Task: estimate the r2SCAN result for Ce-doped wurtzite Zn₀.₆₇Mg₀.₃₃O with Ce on 2.08% of cation sites and charge-compensating vacancies on 2.08% of cation sites (fully relaxed, one Zn₃₀Mg₁₆CeO₄₈ SQS, lowest unconstrained polarization switching pathway found for 48 f.u.) (remark: not checked against measurements; its saddle is one of uniform reversal).
Answer: barrier height for polarization switching 56.0 meV per formula unit

Q: What does r2SCAN give for CuBe [Pm-3m] (in shear on (110) along [001], other stresses relaxed) (remark: not checked against measurements; approximate; only a few wavevectors were tested)?
A: The ideal strength (true stress, limited by phonon instability) is 14.8 GPa and the γ_eng at first instability is 13.1 %.

Q: What does LAK on r2SCAN geometries give for In₂O₃ (Ia-3) doped with iodine to 9.5×10²⁰ cm⁻³ (2.08% of the oxygen sites) (periodic neutral impurities, r2SCAN lattice of the undoped host, spin-orbit coupling neglected) (remark: the same calculation in HSE06 missed its lab check)?
A: The theoretical carrier-induced bandgap shift at matched electron density (undoped host, uniform neutralising background) is -0.006 eV, the shift of the absorption edge to higher energy in the dopant-free host with the same number of extra electrons in jellium is 1.180 eV, the m*_opt (undoped host + jellium, same electron concentration) is 0.392 m₀ and the unscreened ωp of the jellium-compensated pristine host at equal electron concentration is 1.83 eV.

Q: What does rev-vdW-DF2 give for an isolated I impurity on an outermost-layer site of the (100) surface of ferromagnetic Ni (I does not stay on-site when relaxed) (remark: this method missed its lab check on pure metals; metastable, as the impurity lies lower away from the site)?
A: The E_sub (I from HI(g) − ½ H₂(g), Ni to FM bulk Ni) is -1.83 eV and the segregation energy relative to the equivalent site 5.2 Å below the surface (negative if this site is favored) is -3.88 eV.

Q: What does PBEsol give for the band of the C-C stretch of CH bonded to two C (mixed with the bend of CH bonded to two C; the 3rd highest in wavenumber of 4 such; one mode per cell) at the reacting site after the step RuCp2 → Ru(C5H5)* + C5H5* on clean Al(111) (in-plane cell area of 1.1 nm²) (remark: the product may have lower forms)?
A: The mean internuclear distance r of the bonds taking part in the stretch is 1.420 angstrom.

Task: estimate the DD-RSH-CAM result for an interstitial O atom in cubic Al₄Sb₃As [P4̄3m] (atomically ordered alloy) (remark: a lower state may be missing; spin-orbit coupling matters here, and is left out; this method missed its lab check).
Answer: E(0/+1) - E_VBM 0.13 eV, E_CBM - E(0/+1) 1.34 eV, E(−2/0) - E_VBM 0.56 eV and E_CBM - E(−2/0) 0.92 eV

Task: estimate the r2SCAN+rVV10 result for a Sn atom (in C3H9O3Sn; bonded to 3 O, and to 2 O of the surface) of the adsorbed product of the step O-H* + Sn(OMe)4 → O-Sn(OMe)3* + MeOH on hydroxylated w-ZnO(0001) with a bridging OH coverage of 5.6 nm⁻² (θ = 0.92 nm⁻²) (remark: the slab has an unscreened polarization field; the product may have lower forms).
Answer: shortest Sn–O bond 1.97 angstrom, largest bond length d(Sn–O) 2.08 angstrom, distance from Sn to the nearest surface O atom 1.95 angstrom, d_max(Sn–O) to the surface 2.09 angstrom and height h above the top non-H atom of the adsorbate-free slab 1.4 angstrom

Task: estimate the HSE06 result for a complex of substitutional Au and substitutional S in Si (charge +1, spin 1, about C3v symmetry, nucleus: Si with 4 Si at 2.33 to 2.36 Å, 3.81 Å from the atom with the most spin, mean of 3 alike) (remark: the ground state is unsure; the isotropic part lacks core polarization).
Answer: isotropic hyperfine constant a(²⁹Si) 3.46 MHz and A_dip(²⁹Si) (A∥ = A_iso + 2A_dip) -0.41 MHz